Calculated properties

compound	case	functional	remark	result
bare Ir(111) surface	bis(ethylcyclopentadienyl)ruthenium adsorbed, 1.02 nm² cell	optB88-vdW//r2SCAN+rVV10	not checked against measurements; crowded by its periodic images; the adsorbed molecule has a nearly broken bond	adsorption energy for molecular (undissociated) adsorption, negative if favorable -2.47 eV
bare Cu(100) surface	reaction C5H14NSi* → CH2* + C4H12NSi* at a full inhibitor layer of (dimethylamino)trimethylsilane (bound by SiMe3(NMe2) → SiC5H14N* + ½ H2; 2.0 per nm²), 1.01 nm² cell	transition-state theory on r2SCAN+rVV10	this method missed its lab check on layers' densities and losses; an unconfirmed saddle; the products may lie far above their lowest places; with estimated vibrations	decadic logarithm of the reverse reaction rate constant, k in s⁻¹, at 250 °C 12.7
dried a-SiO$_2$ with strained, exposed Si sites and 1.4 free OH/nm²	tetrakis(dimethylamido)hafnium adsorbed on a full inhibitor layer of aniline (bound by aniline → C6H6N* + H*; 1.4 per nm²), 1.45 nm² cell	optB88-vdW//r2SCAN+rVV10	not checked against measurements; one patch of a glass that a learned potential made; the slab has a lower form	adsorption energy for molecular (undissociated) adsorption, negative if favorable -2.08 eV
bare Mo(110) surface	reaction [C4H9S]* + MoO2Br2 → Br* + [C4H9S]MoO2Br* at a full inhibitor layer of butanethiol (bound by BuSH → C4H9S* + ½ H2; 5.9 per nm²), 1.54 nm² cell, gas at 10 Pa	transition-state theory on optB88-vdW//r2SCAN+rVV10	not checked against measurements; from a constrained structure, not a true saddle; the adsorbed precursor is ionized, so this holds only at about one per cell; the top may be a constrained point on the way into the layer; with estimated vibrations	log10(k/s⁻¹) from the adsorbed state at 400 °C -3.7
bare Ru(0001) surface	reaction HfCp2Me2 → C12H15Hf* + H* (by C-H scission; HfCp2Me2 = bis(cyclopentadienyl)dimethylhafnium) at a full inhibitor layer of acetylacetone (enol) (bound by Hacac → C5H7O2* + ½ H2; 2.5 per nm²), 1.57 nm² cell	r2SCAN+rVV10	the inhibitors move aside, over an unknown barrier	net Bader charge of the reacting Ru atom at the TS 0.10 e; net Bader charge of the reacting C atom at the TS -0.29 e; net Bader charge of the reacting H atom at the TS -0.01 e
w-CoO(0001) with a bridging OH density of 5.7 × 10¹⁴ cm⁻² (Co native oxide model)	reaction O-H* + Ru(PhEt)(Et-chd) → O-Ru(PhEt)(Et-chd·H)* (Ru(PhEt)(Et-chd) = (1-ethyl-1,4-cyclohexadiene)(ethylbenzene)ruthenium), 1.40 nm² cell	optB88-vdW//r2SCAN+rVV10	not checked against measurements; this method nearly closes the oxide's gap	reaction energy from the separated reactants to the adsorbed products -0.74 eV
bare Pt(111) surface	reaction Ru(tmm)(CO)3 → C7H5O3Ru* + H* (by C-H scission; Ru(tmm)(CO)3 = tricarbonyl(trimethylenemethane)ruthenium) at a full inhibitor layer of butanal (bound by butanal → C4H7O* + ½ H2; 5.4 per nm²), 1.67 nm² cell	rev-vdW-DF2//r2SCAN+rVV10	not checked against measurements; a higher saddle may lie on the way; an unconfirmed saddle; the inhibitors move aside, over an unknown barrier; the reference layer relaxed to a lower form	transition-state energy relative to the separated reactants 3.13 eV; E$_a$ from the adsorbed state 3.47 eV; change in transition-state energy due to the inhibitor (inhibited − uninhibited, most favorable site on each) 5.46 eV
Cu2O(100) with 5.6 bridging OH per nm² (a model of copper's native oxide), carrying the product of O-H* + MoO2(acac)2 → O-MoO2(acac)* + Hacac	reaction MoO2(acac)* + H2 → MoHO2* + Hacac, 1.43 nm² cell	HSE06-D3(BJ)//r2SCAN+rVV10	not checked against measurements; the precursor's own reaction is doubtful	E$_a$ from the adsorbed state 1.24 eV; transition-state energy relative to the separated reactants 1.10 eV; reaction energy from the separated reactants to the adsorbed products 0.49 eV; overall energy change of reaction from isolated reactants to isolated products 1.31 eV; by-product desorption energy 0.82 eV
a-Al$_2$O$_3$ (7.2 OH/nm²)	reaction O-H* + InCp → O-In* + CpH (InCp = (cyclopentadienyl)indium) at a full inhibitor layer of (dimethylamino)trimethylsilane (bound by SiMe3(NMe2) + H* → SiC3H9* + C2H7N; 2.7 per nm²), 1.11 nm² cell, gas at 10 Pa	transition-state theory on rev-vdW-DF2//r2SCAN+rVV10	not checked against measurements; one patch of a glass that a learned potential made; the slab has a lower form; with estimated vibrations	log10 of net reaction events per site per second at 150 °C, disregarding competing reactions -5.0; log10 of net reaction events per site per second at 250 °C, disregarding competing reactions -4.0; log10 of net reaction events per site per second at 350 °C, disregarding competing reactions -3.3
hydroxylated rutile SnO2(110), with 4.7 terminal OH and 4.7 bridging OH per nm²	RuO4 adsorbed, 1.29 nm² cell	optB88-vdW//r2SCAN+rVV10	not checked against measurements; sensitive to the slab's thickness	adsorption energy for molecular (undissociated) adsorption, negative if favorable -0.49 eV
hydroxylated monoclinic HfO2(-111), with 2.3 terminal OH and 2.3 bridging OH per nm²	reaction O-H* + Hf(NMe2)4 → O-Hf(NMe2)3* + HNMe2 (Hf(NMe2)4 = tetrakis(dimethylamido)hafnium) at a full inhibitor layer of (dimethylamino)trimethylsilane (bound by SiMe3(NMe2) + H* → SiC3H9* + C2H7N; 3.1 per nm²), less one molecule per cell,, 1.31 nm² cell	rev-vdW-DF2//r2SCAN+rVV10	not checked against measurements; a surface atom is drawn up, over an unknown barrier; the reference layer relaxed to a lower form	reaction energy from the separated reactants to the adsorbed products 0.30 eV
amorphous MoO3 with 4.1 OH per nm² (a model of molybdenum's native oxide)	reaction [C2H5O]* + Ru(tmm)(CO)3 → [C2H5O]Ru(tmm)(CO)2* + CO (Ru(tmm)(CO)3 = tricarbonyl(trimethylenemethane)ruthenium) at a full inhibitor layer of ethanol (bound by EtOH + OH* → C2H5O* + H2O; 3.4 per nm²), 1.46 nm² cell, gas at 10 Pa	transition-state theory on r2SCAN+rVV10	not checked against measurements; a higher saddle may lie on the way; a structure isn't fully relaxed; no saddle was found; one patch of a glass that a learned potential made; the products lie above the transition state; with estimated vibrations	log10 of net reaction events per site per second at 150 °C, disregarding competing reactions -13.4; log10 of net reaction events per site per second at 250 °C, disregarding competing reactions -10.5; log10 of net reaction events per site per second at 350 °C, disregarding competing reactions -8.5
bare cubic TaN(100), distorted	tetrakis(dimethylamido)hafnium adsorbed on a full inhibitor layer of ethanol (bound by EtOH → C2H5O* + ½ H2; 7.8 per nm²), less one molecule per cell,, 1.54 nm² cell	r2SCAN+rVV10	its electronic state is in doubt; the ideal slab's distortion is peculiar to this cell	smallest separation between an C atom of the molecule and an H atom of an inhibitor 2.64 Å; precursor Hf height relative to the top of the undisturbed layer (highest heavy atom) 3.7 Å; Bader charge of the adsorbate 0.01 e
disordered RuO$_2$ layer on Ru(0001), with 3.8 OH per nm² (a model of ruthenium's native oxide)	reaction Ta(NMe2)5 → C10H29N5Ta* + H* (by C-H scission; Ta(NMe2)5 = pentakis(dimethylamido)tantalum), 1.57 nm² cell	rev-vdW-DF2//r2SCAN+rVV10	r2SCAN+rVV10 missed its lab check on barriers; its electronic state is in doubt; one patch of a glass that a learned potential made; other bonds change too	E$_a$ from the adsorbed state 1.08 eV; transition-state energy relative to the separated reactants -0.94 eV
AlN(0001), with NH2 on three in four of the top Al atoms and NH3 on the rest, carrying the product of N-H* + MoCp2H2 → N-MoH2(C5H5)* + CpH	H2 adsorbed, 1.00 nm² cell	transition-state theory on r2SCAN+rVV10	not checked against measurements; the polar slab has an unscreened field; the precursor's own reaction is doubtful	log10 A (s⁻¹), molecular desorption, 250 °C 13.0; log10 of the molecular desorption rate constant in s⁻¹ at 250 °C 13.0; log10 of the molecular desorption rate constant in s⁻¹ at 350 °C 13.0; log10 of the molecular desorption rate constant in s⁻¹ at 450 °C 13.0
hydroxylated m-ZrO$_2$($\bar{1}$11), bridging OH coverage 4.5 nm⁻²	reaction Ru(acac)2(CO)2 → Ru(acac)2(CO)* + CO (Ru(acac)2(CO)2 = bis(acetylacetonato)dicarbonylruthenium), 1.33 nm² cell, gas at 10 Pa	transition-state theory on rev-vdW-DF2//r2SCAN+rVV10	this method missed its lab check on sticking probabilities; crowded by its periodic images; includes a rearrangement of the surface; the adsorbed molecule has a nearly broken bond; with estimated vibrations	log10(k/s⁻¹) from the adsorbed state at 250 °C -11.3
clean TiN(100) surface	reaction [C7H8N]* + Ru(EtCp)2 → EtCp* + [C7H8N]Ru(EtCp) (Ru(EtCp)2 = bis(ethylcyclopentadienyl)ruthenium) at a full inhibitor layer of p-toluidine (bound by toluidine → C7H8N* + ½ H2; 5.6 per nm²), less one molecule per cell,, 1.78 nm² cell	rev-vdW-DF2//r2SCAN+rVV10	not checked against measurements; a surface atom is drawn up, over an unknown barrier; an inhibitor lifts off the surface, over an unknown barrier; from a constrained structure, not a true saddle; its electronic state is in doubt	transition-state energy relative to the separated reactants 6.60 eV; E$_a$ from the adsorbed state 7.25 eV
bare Co(0001) surface	reaction CoCp2 → C10H9Co* + H* (by C-H scission; CoCp2 = bis(cyclopentadienyl)cobalt) at a full inhibitor layer of acetic acid (bound by AcOH → C2H3O2* + ½ H2; 6.8 per nm²), 1.47 nm² cell	rev-vdW-DF2//r2SCAN+rVV10	not checked against measurements; an unconfirmed saddle; its electronic state is in doubt; the inhibitors move aside, over an unknown barrier	transition-state energy relative to the separated reactants 2.33 eV; E$_a$ from the adsorbed state 2.61 eV; change in transition-state energy due to the inhibitor (inhibited − uninhibited, most favorable site on each) 3.38 eV
bare W(110) surface	tetrakis(dimethylamido)hafnium adsorbed on a full inhibitor layer of phenylphosphonic acid (bound by PhPO3H2 → PC6H6O3* + ½ H2; 2.0 per nm²), 1.48 nm² cell	transition-state theory on r2SCAN+rVV10	not checked against measurements; with estimated vibrations	Arrhenius activation energy E$_a$,des for desorption of the intact molecule, T = 250 °C 0.91 eV; log10 A (s⁻¹), molecular desorption, 250 °C 19.1; log10 of the molecular desorption rate constant in s⁻¹ at 150 °C 8.2; log10 of the molecular desorption rate constant in s⁻¹ at 250 °C 10.3; log10 of the molecular desorption rate constant in s⁻¹ at 350 °C 11.7
Ge(100)-(2×1), with one H on each dimer atom	reaction Ge-H* + SiCl4 → Ge-Cl* + SiHCl3, 1.28 nm² cell	rev-vdW-DF2//r2SCAN+rVV10	r2SCAN+rVV10 missed its lab check on barriers	E$_a$ from the adsorbed state 1.31 eV; transition-state energy relative to the separated reactants 1.02 eV
Si(100)-(2×1):H with one H per dimer atom	reaction MoOCl4 → MoOCl3* + Cl* (opening one of the surface's Si-Si bonds), 1.18 nm² cell	r2SCAN+rVV10	this method missed its lab check on barriers; a higher saddle may lie on the way; a spin crossing wasn't calculated; an electron probably moves on adsorption; an unconfirmed saddle; its electronic state is in doubt; the path was followed in a higher electronic state	E$_a$ from the adsorbed state 0.96 eV
clean TiC(100) surface	reaction Hf(NMe2)4 → Hf(NMe2)3* + NMe2* (Hf(NMe2)4 = tetrakis(dimethylamido)hafnium), 1.21 nm² cell	rev-vdW-DF2//r2SCAN+rVV10	not checked against measurements	reaction energy with the products still adsorbed and the surface annealed, referenced to the separated reactants -2.02 eV
OH-terminated amorphous TiO$_2$ (4.1 groups/nm²) with Mo(C$_6$H$_6$)* from Mo(C$_6$H$_6$)$_2$ adsorption (C$_6$H$_6$ given off as the byproduct)	H2 adsorbed, 1.46 nm² cell	r2SCAN+rVV10	one patch of a glass that a learned potential made; the precursor's own reaction is doubtful	minimum H(molecule)–Mo(surface) distance 1.87 Å; (d$_{ads}$ − d$_{gas}$)/d$_{gas}$ for the molecule's most stretched H-H bond 12 %; Bader charge of the adsorbate -0.08 e